First-principles data

Compound; Space group; System; Theory; Remark; Result
zircon-type ZrSiO4; -; Mo_i center; HSE06; "a lower state may be missing; less sure for a partly filled d or f shell; an unsure finite-size correction; the host's gap may be too narrow; this method missed its lab check"; "(+6/+5) thermodynamic transition level above the valence band edge 0.48 eV; (+6/+5) thermodynamic transition level below the conduction band edge 5.97 eV"
rutile TiO2; P42/mnm; Fe on Ti's site, net spin 4 μB at charge 0 and 5 μB at charge -1; r2SCAN; "the carrier changes its orbital on the way; depends on the cell's size; from an extrapolated curve; such barriers missed their lab check, and real ones can be far lower"; classical barrier to electron trapping by the defect in charge state 0, from configuration-coordinate curves 0.05 eV
cleavage of hydrogen from surface-bound CH3CH(CH3)NH2, with CH3CH(CH3)NH and H both staying adsorbed, on NiAl(100) terminated by aluminum; -; -; r²SCAN+rVV10//rev-vdW-DF2; not checked against measurements; reaction energy for separately adsorbed reactants and products -1.02 eV
bare α-Al2O3(0001); -; "band of the Mo-O stretch of O bonded to two Al and Mo (mixed with the Al-O stretch of O bonded to two Al and Mo; one mode per cell) at the reacting site after the step MoCl5 → MoCl4* + Cl*, 1.4 nm² cell"; rev-vdW-DF2; the product may have lower forms; average interatomic distance in the bonds that stretch 1.885 Å